DFT-r2SCAN predicts that Si5C3Ge2 (I-4m2) (under biaxial strain of -1.6% in the (001) plane) has a calculated band-gap energy of 0.0 eV.
DFT-r2SCAN gives Ba3SnS4 (Pmm2) (at 6 GPa) an average volume per atom of 27 Å3/atom.